Calculated properties

- H-Si(110) surface with each top Si atom singly terminated, etch step (*Si)(*SiH)2Si• + CHF3(g) → (*Si)(*SiH)2SiF + CHF2(g) (the dangling bond taking F from CHF3), lateral cell size: 1.25 nm²: transition-state theory on HSE06-D3(BJ)//r²SCAN+rVV10 with a CCSD(T) cluster correction (remark: this method missed its lab check on barriers; semilocal DFT tends to lower or remove radicals' barriers) base-10 logarithm of the reaction rate in s⁻¹ per unoccupied site, starting from the gaseous reactant at 1 Torr and 25 °C -22.8, base-10 logarithm of the reaction rate in s⁻¹ per unoccupied site, starting from the gaseous reactant at 1 Torr and 250 °C -11.6, base-10 logarithm of the reaction rate in s⁻¹ per unoccupied site, starting from the gaseous reactant at 1 Torr and 600 °C -5.4, log10 of the forward rate constant (s⁻¹) at 25 °C, starting from the adsorbed reactant -14.3
- amorphous SiO2 with 4.1 F per nm², etch step (*O)2SiF2 + CF3(g) → (*O)SiF2• + *OCF3 (CF3• breaking the Si-O back bond, from the O side), at a site with one Si that starts bonded to F at 1.56, F at 1.58, O at 1.60 and O at 1.61 Å, whose 1.61 Å bond breaks, 1.45 nm² cell: transition-state theory on RPBE//r²SCAN+rVV10 (remark: r2SCAN+rVV10 missed its lab check on barriers; a lower path may exist; one patch of a glass that a learned potential made; one site of one small amorphous model; semilocal DFT tends to lower or remove radicals' barriers; the surface is metastable, as it has a lower form) base-10 logarithm of the reaction rate in s⁻¹ per unoccupied site, starting from the gaseous reactant at 1 Torr and 25 °C -41.8, base-10 logarithm of the reaction rate in s⁻¹ per unoccupied site, starting from the gaseous reactant at 1 Torr and 250 °C -23.1, base-10 logarithm of the reaction rate in s⁻¹ per unoccupied site, starting from the gaseous reactant at 1 Torr and 600 °C -12.9
- β-Si₃N₄(0001) with surface group densities of 6.0 nm⁻² for NH₂ and 6.0 nm⁻² for NH, etch step (*N)2(*NH)SiCl + H2O(g) → (*N)2(*NH)Si(OH) + HCl(g) (H2O replacing Cl), lateral cell size: 1.50 nm²: transition-state theory on HSE06-D3(BJ)//r²SCAN+rVV10 (remark: r2SCAN+rVV10 missed its lab check on barriers; the saddle may be that of another motion) base-10 logarithm of the reaction rate in s⁻¹ per unoccupied site, starting from the gaseous reactant at 1 Torr and 25 °C -19.7, base-10 logarithm of the reaction rate in s⁻¹ per unoccupied site, starting from the gaseous reactant at 1 Torr and 250 °C -9.7, base-10 logarithm of the reaction rate in s⁻¹ per unoccupied site, starting from the gaseous reactant at 1 Torr and 600 °C -4.2, log10 of the forward rate constant (s⁻¹) at 25 °C, starting from the adsorbed reactant -15.9, log10 of the forward rate constant (s⁻¹) at 250 °C, starting from the adsorbed reactant -3.4, log10 of the forward rate constant (s⁻¹) at 600 °C, starting from the adsorbed reactant 3.2
- H-Ge(111) surface with each top Ge atom singly terminated, etch step (*Ge)GeH2(OH) + HCl(g) → *GeH + GeH2Cl(OH)(g) (HCl breaking the last Ge-Ge back bond), lateral cell size: 1.25 nm²: transition-state theory on r²SCAN+rVV10 (remark: this method missed its lab check on barriers) base-10 logarithm of the reaction rate in s⁻¹ per unoccupied site, starting from the gaseous reactant at 1 Torr and 25 °C -16.6, base-10 logarithm of the reaction rate in s⁻¹ per unoccupied site, starting from the gaseous reactant at 1 Torr and 250 °C -8.3, base-10 logarithm of the reaction rate in s⁻¹ per unoccupied site, starting from the gaseous reactant at 1 Torr and 600 °C -3.8, log10 of the forward rate constant (s⁻¹) at 25 °C, starting from the adsorbed reactant -13.4, log10 of the forward rate constant (s⁻¹) at 250 °C, starting from the adsorbed reactant -2.5, log10 of the forward rate constant (s⁻¹) at 600 °C, starting from the adsorbed reactant 3.3
- bare TiO₂ anatase (101), ligand transfer O* + CF4 → O-CF3* + F*, which hands F to a top Ti atom (originally bonded to 5 O), in-plane supercell area: 1.55 nm2: transition-state theory on HSE06-D3(BJ)//r²SCAN+rVV10 (remark: not checked against measurements) log10 of the rate per vacant site in s⁻¹ for barrier crossing from the gas phase, 1 Torr and 150 °C -27.0, log10 of the rate per vacant site in s⁻¹ for barrier crossing from the gas phase, 1 Torr and 250 °C -21.4, log10 of the rate per vacant site in s⁻¹ for barrier crossing from the gas phase, 1 Torr and 350 °C -17.5, base-10 logarithm of the forward rate constant in s⁻¹ at 150 °C, with the adsorbed state as the initial state -19.0, base-10 logarithm of the forward rate constant in s⁻¹ at 250 °C, with the adsorbed state as the initial state -13.0, base-10 logarithm of the forward rate constant in s⁻¹ at 350 °C, with the adsorbed state as the initial state -9.0
- RuO₂(110) surface without adsorbates, reaction H2 → H* + H* (dissociative adsorption), 1.18 nm² simulation cell: transition-state theory on RPBE//r²SCAN+rVV10 (remark: r2SCAN+rVV10 missed its lab check on barriers; its electronic state is in doubt; r2SCAN+rVV10's magnetism here may be an artefact) log₁₀ of the rate of crossing the barrier from the gas, per free site, in s⁻¹, at p = 1 Torr and T = 100 °C -0.2, log₁₀ of the rate of crossing the barrier from the gas, per free site, in s⁻¹, at p = 1 Torr and T = 200 °C 0.5, log₁₀ of the rate of crossing the barrier from the gas, per free site, in s⁻¹, at p = 1 Torr and T = 300 °C 1.0, log₁₀ of the rate of crossing the barrier from the gas, per free site, in s⁻¹, at p = 1 Torr and T = 400 °C 1.4
- InN (101̄0) surface, otherwise clean, reaction NH3(g) + C2H5* → NH2* + C2H6(g) (exchange with a surface group; the molecule's H atom bonds to the surface group's C atom, and the rest of the molecule stays on the surface) at a surface In atom, H adsorbed on a neighbouring N atom, 1.61 nm² slab cell: transition-state theory on rev-vdW-DF2//r²SCAN+rVV10 (remark: not checked against measurements; the barrier may be largely the molecule's release from another site) log₁₀ of the rate of crossing the barrier from the gas, per free site, in s⁻¹, at p = 1 Torr and T = 400 °C 1.1, log₁₀ of the rate of crossing the barrier from the gas, per free site, in s⁻¹, at p = 1 Torr and T = 550 °C 1.3, log₁₀ of the rate of crossing the barrier from the gas, per free site, in s⁻¹, at p = 1 Torr and T = 700 °C 1.5, base-10 logarithm of the rate constant (s⁻¹) at 400 °C, with the adsorbed state as the initial state 2.3, base-10 logarithm of the rate constant (s⁻¹) at 550 °C, with the adsorbed state as the initial state 4.3, base-10 logarithm of the rate constant (s⁻¹) at 700 °C, with the adsorbed state as the initial state 5.6
- As-dimer-terminated GaAs(100)-(2×2) with one H per dimer, etch step *AsH + HI(g) → I (on 2 Ga) + *AsH-H (HI splitting its H-I bond), in-plane supercell area: 1.28 nm2: transition-state theory on RPBE//r²SCAN+rVV10 (remark: not checked against measurements) log10 of the rate per vacant site in s⁻¹ for barrier crossing from the gas phase, 1 Torr and 25 °C -9.9, log10 of the rate per vacant site in s⁻¹ for barrier crossing from the gas phase, 1 Torr and 250 °C -4.5, log10 of the rate per vacant site in s⁻¹ for barrier crossing from the gas phase, 1 Torr and 600 °C -1.5
- α-AlF3(01-12) at its sixfold site, ligand transfer F* + HI → I* + HF, which hands I to a top Al atom (originally bonded to 6 F), 1.92 nm² cell: transition-state theory on rev-vdW-DF2//r²SCAN+rVV10 (remark: r2SCAN+rVV10 missed its lab check on barriers; a higher saddle may lie on the way; the barrier may be largely the molecule's release from another site; the products lie above the transition state) log10 of the rate per vacant site in s⁻¹ for barrier crossing from the gas phase, 1 Torr and 150 °C -1.0, log10 of the rate per vacant site in s⁻¹ for barrier crossing from the gas phase, 1 Torr and 250 °C -0.2, log10 of the rate per vacant site in s⁻¹ for barrier crossing from the gas phase, 1 Torr and 350 °C 0.3, base-10 logarithm of the forward rate constant in s⁻¹ at 150 °C, with the adsorbed state as the initial state 1.7, base-10 logarithm of the forward rate constant in s⁻¹ at 250 °C, with the adsorbed state as the initial state 3.9, base-10 logarithm of the forward rate constant in s⁻¹ at 350 °C, with the adsorbed state as the initial state 5.4
- otherwise clean GaN(10-10), reaction GeH4(g) + NH2* → NH(GeH3)* + H2(g) (exchange with a surface group; the two bonds swap partners) at a surface Ga atom, a neighbouring N bears H, 1.32 nm² cell: transition-state theory on r²SCAN+rVV10 (remark: not checked against measurements) log₁₀ of the rate of crossing the barrier from the gas, per free site, in s⁻¹, at p = 1 Torr and T = 700 °C 2.6, log₁₀ of the rate of crossing the barrier from the gas, per free site, in s⁻¹, at p = 1 Torr and T = 900 °C 2.5, log₁₀ of the rate of crossing the barrier from the gas, per free site, in s⁻¹, at p = 1 Torr and T = 1100 °C 2.5, log10 of the rate coefficient in s⁻¹ for the barrier crossing out of an intermediate at 700 °C 8.5, log10 of the rate coefficient in s⁻¹ for the barrier crossing out of an intermediate at 900 °C 9.3, log10 of the rate coefficient in s⁻¹ for the barrier crossing out of an intermediate at 1100 °C 9.9
- AlN(101̄0) with Al–OH and N–H termination, one ligand per top-layer atom, etch step *NH + HF(g) → F (on 1 Al) + *NH-H (HF splitting its H-F bond), in-plane supercell area: 0.93 nm2: transition-state theory on RPBE//r²SCAN+rVV10 (remark: not checked against measurements; the surface is metastable, as it has a lower form) log10 of the rate per vacant site in s⁻¹ for barrier crossing from the gas phase, 1 Torr and 250 °C -13.8, log10 of the rate per vacant site in s⁻¹ for barrier crossing from the gas phase, 1 Torr and 600 °C -7.5, base-10 logarithm of the forward rate constant in s⁻¹ at 25 °C, with the adsorbed state as the initial state -21.8, base-10 logarithm of the forward rate constant in s⁻¹ at 250 °C, with the adsorbed state as the initial state -7.2, base-10 logarithm of the forward rate constant in s⁻¹ at 600 °C, with the adsorbed state as the initial state 0.5
- bare TiN(100), reaction MeOH → OMe* + H* (dissociative adsorption), 1.16 nm² cell: transition-state theory on RPBE//r²SCAN+rVV10 (remark: r2SCAN+rVV10 missed its lab check on barriers; its electronic state is in doubt) log₁₀ of the rate of crossing the barrier from the gas, per free site, in s⁻¹, at p = 1 Torr and T = 300 °C -1.0, log₁₀ of the rate of crossing the barrier from the gas, per free site, in s⁻¹, at p = 1 Torr and T = 400 °C -0.6
- H/Si₀.₅Ge₀.₅(100)-(2×1) at a coverage of one H on each dimer atom, etch step (*Ge)(*Si)(*SiH)GeH + HF(g) → (*Ge)(*SiH)GeHF + *SiH (HF breaking the Ge-Si back bond), Ge bound before reaction to one H (1.54 Å), two Si (2.40 and 2.46 Å) and another Ge (2.44 Å), of which the 2.40 Å bond breaks, 1.22 nm² in-plane cell: transition-state theory on rev-vdW-DF2//r²SCAN+rVV10 (remark: r2SCAN+rVV10 missed its lab check on barriers; one random arrangement of the alloy) base-10 logarithm of the reaction rate in s⁻¹ per unoccupied site, starting from the gaseous reactant at 1 Torr and 25 °C -21.3, base-10 logarithm of the reaction rate in s⁻¹ per unoccupied site, starting from the gaseous reactant at 1 Torr and 250 °C -10.7, base-10 logarithm of the reaction rate in s⁻¹ per unoccupied site, starting from the gaseous reactant at 1 Torr and 600 °C -5.0, log10 of the forward rate constant (s⁻¹) at 25 °C, starting from the adsorbed reactant -15.3, log10 of the forward rate constant (s⁻¹) at 250 °C, starting from the adsorbed reactant -3.7
- bare AlAs (001) slab with a c(4×4)β surface reconstruction, reaction Ga(CH3)3(g) → Ga(CH3)2* + CH3* (dissociative adsorption) at the two atoms of one dimer (bare As and bare As), middle dimer in its block, cell area 1.28 nm²: transition-state theory on rev-vdW-DF2//r²SCAN+rVV10 (remark: r2SCAN+rVV10 missed its lab check on barriers; a lower path may exist) log₁₀ of the rate of crossing the barrier from the gas, per free site, in s⁻¹, at p = 1 Torr and T = 400 °C -6.9, log₁₀ of the rate of crossing the barrier from the gas, per free site, in s⁻¹, at p = 1 Torr and T = 550 °C -5.6, log₁₀ of the rate of crossing the barrier from the gas, per free site, in s⁻¹, at p = 1 Torr and T = 700 °C -4.6, base-10 logarithm of the rate constant (s⁻¹) at 400 °C, with the adsorbed state as the initial state 2.0, base-10 logarithm of the rate constant (s⁻¹) at 550 °C, with the adsorbed state as the initial state 3.9, base-10 logarithm of the rate constant (s⁻¹) at 700 °C, with the adsorbed state as the initial state 5.2
- otherwise clean GaSb(110), reaction AsH3(g) + Cl* → AsH2* + HCl(g) (exchange with a surface group; the molecule's H atom bonds to the surface group's Cl atom, and the rest of the molecule stays on the surface) at a surface Ga atom, a neighbouring Sb bears H, 1.58 nm² cell: transition-state theory on ωB97M-V//r²SCAN+rVV10 (remark: not checked against measurements; the products lie above the transition state) log₁₀ of the rate of crossing the barrier from the gas, per free site, in s⁻¹, at p = 1 Torr and T = 400 °C 2.6, log₁₀ of the rate of crossing the barrier from the gas, per free site, in s⁻¹, at p = 1 Torr and T = 550 °C 2.8, log₁₀ of the rate of crossing the barrier from the gas, per free site, in s⁻¹, at p = 1 Torr and T = 700 °C 2.9, base-10 logarithm of the rate constant (s⁻¹) at 400 °C, with the adsorbed state as the initial state 7.2, base-10 logarithm of the rate constant (s⁻¹) at 550 °C, with the adsorbed state as the initial state 8.3, base-10 logarithm of the rate constant (s⁻¹) at 700 °C, with the adsorbed state as the initial state 9.1
- fluorinated wurtzite ZnO(10-10), with 11.9 F per nm², ligand transfer F* + SiH2Cl2 → Cl* + SiH2FCl, which hands Cl to a top Zn atom (originally bonded to 4 F and 1 O), 1.34 nm² cell: transition-state theory on RPBE//r²SCAN+rVV10 (remark: r2SCAN+rVV10 missed its lab check on barriers; the surface is metastable, as it has a lower form) log10 of the rate per vacant site in s⁻¹ for barrier crossing from the gas phase, 1 Torr and 150 °C -12.1, log10 of the rate per vacant site in s⁻¹ for barrier crossing from the gas phase, 1 Torr and 250 °C -9.6, log10 of the rate per vacant site in s⁻¹ for barrier crossing from the gas phase, 1 Torr and 350 °C -7.9
- diamond (110) (H-terminated apart from the reacting site), reaction H(g) + CH3* → CH2* + H2(g) (abstraction by a radical) at a surface C atom, H adsorbed on a neighbouring C atom, 1.07 nm² slab cell: transition-state theory on ωB97M-V//r²SCAN+rVV10 (remark: r2SCAN+rVV10 missed its lab check on barriers) log₁₀ of the rate of crossing the barrier from the gas, per free site, in s⁻¹, at p = 1 Torr and T = 700 °C 3.4, log₁₀ of the rate of crossing the barrier from the gas, per free site, in s⁻¹, at p = 1 Torr and T = 900 °C 3.7, log₁₀ of the rate of crossing the barrier from the gas, per free site, in s⁻¹, at p = 1 Torr and T = 1100 °C 3.8
- bare InAs(110), reaction N2H4 → NHNH2* + H* (dissociative adsorption), 1.57 nm² cell: transition-state theory on HSE06-D3(BJ)//r²SCAN+rVV10 (remark: r2SCAN+rVV10 missed its lab check on barriers) log₁₀ of the rate of crossing the barrier from the gas, per free site, in s⁻¹, at p = 1 Torr and T = 300 °C -5.7, log₁₀ of the rate of crossing the barrier from the gas, per free site, in s⁻¹, at p = 1 Torr and T = 400 °C -4.6, base-10 logarithm of the rate constant (s⁻¹) at 100 °C, with the adsorbed state as the initial state -14.1, base-10 logarithm of the rate constant (s⁻¹) at 200 °C, with the adsorbed state as the initial state -8.6, base-10 logarithm of the rate constant (s⁻¹) at 300 °C, with the adsorbed state as the initial state -5.1, base-10 logarithm of the rate constant (s⁻¹) at 400 °C, with the adsorbed state as the initial state -2.6